Calculated properties

DFT (PBEsol) predicts that HfZrTi2Cr8 [P3m1] has a density of states within about 0.4 eV of the Fermi energy of 0.866 states/eV per atom.
r2SCAN+D3(BJ) gives NbS5SeSn2 [P3m1, #156] a unit-cell edge length a of 3.598 Å, a c lattice constant of 17.84 Å, a crystal density of 4.731 g cm⁻³ and a mean NN distance of 2.552 Å.
PBE+D3(BJ) gives CuAu-ordered AsGa2P a computed lowest direct band-gap energy E_dir of 1.068 eV. As measured, GaP0.5As0.5 (alloy, F-43m) has a smallest direct gap of 2.04 eV (polycrystal, 1e+17 carriers per cm³, 300 K, electroreflectance).
HSE06@PBE predicts that NbF5 [I4/m] (on the lattice of BiF5) has a computed Eg of 7.14 eV.